DFT results

When Mg3W3Si4O10S6F2 (P1) is calculated with DD-r²SCANH with spin-orbit coupling, the excess of the least direct gap over the band gap by DD-r2SCANH is 0.31 eV.

When Be2SiC2 (Ibca) is calculated with r²SCAN+rVV10, the bulk modulus is 203 GPa.

We ran r2SCAN on Cs4MgBi2 (P2_1/c) and found that its net moment is 0.0 μB per atom.

When CsRbHfO3 (P2_1/m) is calculated with r2SCAN, the electronic permittivity by r2SCAN is 3.12.

We ran HSE06 on In2Al2SnTe4 (C2) and found that its computed least direct gap is 1.80 eV.

When ThAsTe2 (Cmcm) is calculated with r²SCAN+rVV10, from the optical spectrum, the plasma energy of the free electrons is 5.83 eV.

We ran HSE06 on Mg2SeS (Pna21) and found that its lattice thermal conductivity in its best direction at 300 K by the Boltzmann equation in HSE06 is 11.46 W/(m K).

We ran HSE06 on ScIn(OCN)2(OH)4 (P1) and found that its computed band gap is 6.3 eV.

When Sr3WO6 (P21/c) is calculated with r2SCAN, the bulk modulus is 117 GPa.

We ran HSE06 on germanane (germanium monohydride) (P-3m1) and found that its computed least direct gap is 1.75 eV and its computed band gap with spin-orbit coupling is 1.64 eV.

When Cu3Al13O26H10 (R-3m) is calculated with r2SCAN, the shear modulus is 83 GPa and the Young's modulus is 215 GPa.

When the (310) surface of InAl2Sb3 (Cmc21) is calculated with r²SCAN+rVV10, the surface energy is 0.6 J/m².

When Zr6Ti2Re (R-3) is calculated with r2SCAN, the net moment is 0.0 μB per atom.

When TlBiSe4 (P4/nbm) is calculated with HSE06, the computed least direct gap is 0.79 eV.

We ran the bands' velocities (r²SCAN, with PBEsol's spin-orbit correction) on TiW7 (Im-3m) and found that its plasma energy in r2SCAN is 5.26 eV.

We ran r²SCAN+rVV10 on the (100) surface of MgIn (P4/mmm) and found that its work function is 4.0 eV.

We ran HSE06 on Cs4CdTe3 (P4_2/mnm) and found that its computed least direct gap is 2.35 eV.

When Fe5Co4Al (P4/mmm) is calculated with r2SCAN, the largest atomic moment is 3.02 μB, the magnetisation is 2.04 T, the size of the spin polarisation at Fermi level is 7 % and the lead of parallel spins over the best other order is 5 meV per magnetic atom.

When K2LiAgTeSe (P4/nmm) is calculated with r2SCAN, the density is 4.01 g/cm³, the energy above competing phases is 24 meV/atom and the cohesive energy is 2.89 eV/atom.

We ran r2SCAN on Ba2Fe4OS5 (Pmc21) and found that its energy above competing phases is 48 meV/atom.

When Sr8As5Br (I-4) is calculated with HSE06, the complexity factor of the holes in HSE06 is 0.9, the hole mass in HSE06, in the lightest direction is 0.64 mₑ, the hole mass in HSE06, in the heaviest direction is 0.97 mₑ, the least vertical distance from the holes' band to the next, near its edge, in HSE06 is 0.05 eV, the assured complexity factor of the holes in HSE06 is 0.9 and the assured density-of-states mass of the holes in HSE06 is 0.65 mₑ.

We ran PBEsol on Ta4O (C2/m) and found that its shear modulus is 94 GPa and its Young's modulus is 250 GPa.

When B5CN4 (R3m) is calculated with r2SCAN, the net moment is 0.0 μB per atom.

When NaSc2PS2 (P-3m1) is calculated with r²SCAN+rVV10, the electron mass in the lightest direction is 0.38 mₑ, the electron mass in the heaviest direction is 0.83 mₑ, the electrons' distance to the next band at their edge is 1.72 eV, the electrons' least distance to the next band, among the states near their edge is 1.55 eV, the distance from the electrons' edge to the other spin's is 0.00 eV and the hole mass in the lightest direction is 0.30 mₑ.